First-principles data

Formula & Space group & System & Method & Remark & Result \\
\hline
KGaPbS4 & No. 82 & - & r2SCAN & - & ΔE_f -0.72 eV/atom \\
Sr2WO4 & I4/mmm & +1% biaxial strain in the (100) plane & PBEsol & - & mean atomic volume 14.1 Å^3/atom \\
VWB4 & Pmmm & -1% uniaxial strain along [100] & LDA & - & DOS within ~0.2 eV of E_F 0.461 states/eV per atom \\
C10H10AuN2S8 & No. 2 & - & GW (G₀W₀@r2SCAN) & doubtful & computed energy gap 0.86 eV \\
MgLa3O & Pm-3m & - & WC & - & DOS within ~0.2 eV of E_F 0.781 states/eV per atom \\
CoGaAl2 & No. 63 & -1% biaxial strain in the (010) plane & PBEsol & - & mean atomic volume 13.7 Å^3/atom \\
Co3Ru7 & No. 12 & on the lattice of Co3Ni7 & r2SCAN & - & DOS within ~0.2 eV of E_F 0.773 states/eV per atom \\
La4NiPdN4 & No. 65 & +3.6% biaxial strain in the (001) plane & r2SCAN & - & a-axis lattice constant 5.483 Å; length of lattice vector b 12.94 Å; c-axis length 5.165 Å; crystal density 7.039 g/cm³; average nearest-neighbor distance ⟨d_NN⟩ 2.222 Å; shortest Pd nearest-neighbour distance 2.141 Å \\
Ni3In2 & No. 164 & on the lattice of Au3In2 & PBEsol+SOC & - & net magnetic moment μ 0.14 μB per atom \\
Co5CuTi6 & Cmmm & +2% biaxial strain in the (100) plane, other dimensions held & PBEsol & - & DOS within ~0.4 eV of E_F 1.142 states/eV per atom; spin polarisation of the electronic states near the Fermi level 11.69 %; maximum local spin moment 0.822 μ_B; elastic strain energy 12.17 meV atom⁻¹; average in-plane stress (tensile positive) 7.309 GPa \\
rhombohedral Bi2Se3 & R-3m & +1.5% uniaxial strain along [1-100] & GFN1-xTB (tight binding) & - & elastic strain energy 0.922 meV atom⁻¹; uniaxial normal stress (compression negative) 0.776 GPa \\
Cs6AgAuS2 & No. 187 & - & PBEsol & without LO-TO splitting & ω_max(Γ) 223 cm⁻¹ \\
ordered Ag2Si0.5Ge0.5SeTe2 & No. 8 & - & r2SCAN & - & mean atomic volume 28.9 Å^3/atom \\
CoPtNi2Si5 & No. 156 & - & r2SCAN+rVV10 & - & DOS within ~0.2 eV of E_F 0.358 states/eV per atom \\
Sc6Pd2Ga3Sn & I4mm & - & r2SCAN & - & DOS within ~0.4 eV of E_F 0.642 states/eV per atom \\
ordered Mg0.75Hg0.25S & No. 215 & - & SCAN & - & hole effective mass m_h* harmonically averaged over directions 0.584 m₀ \\